SrPbZn2Cl8 [I-4] by HSE06+BSE → optical transition energy (median) 7.704 eV
Pu2SOF2 [P-4m2] by r2SCAN meta-GGA → V/N 17.5 Å³ per atom
K2ZrCl4Br2 [#87] by DFT (PBEsol) → ΔEf -1.91 eV/atom
CS2 [#205], biaxially strained by +1.6% in the (001) plane by SOGGA11-X → calculated band gap 6.06 eV
WRu3 [#44] by mBEEF → density of electronic states g(E) within roughly 0.2 eV on either side of the Fermi level 0.765 states/eV per atom, mean Fermi velocity ⟨vF⟩ 5.052 10⁵ m/s
Ge3SeTe2 [P-3m1] by DFT-LDA → calculated smallest direct gap 0.337 eV
Al4GaN4As [I-4m2], +3% uniaxial strain along [001] by r2SCAN meta-GGA → density of electronic states g(E) within roughly 0.2 eV on either side of the Fermi level 0.106 states/eV per atom, total energy per atom referenced to zero strain 4.892 meV/atom, uniaxial stress (+ tensile, − compressive) 4.219 GPa
TlNiGaF6 [#149] by DFT (PBEsol) → bulk modulus B 45 GPa
SnCd5S3TeSe2 [Cm] by DFT (PBEsol) → ΔEf -0.45 eV/atom
Ba2GaFe3O8 [#143] by HSE06 hybrid DFT (remark: not the ground state) → D_calc 4.611 g/cm3, mean NN distance 1.991 angstrom, lattice parameter a 5.406 angstrom, c 9.105 angstrom, mean Fe-site bond distance (CN = 4) 1.864 angstrom
CsCdSbP2 [#12] by r2SCAN+D3(BJ) (remark: doubtful: the gap is so narrow that the bands may be crossed or inverted) → calculated band gap 0.10 eV
V2MoO8 [P1], P1 order by MACE-MPA-0 (machine-learned potential) → Debye temperature from elastic constants 420.9 K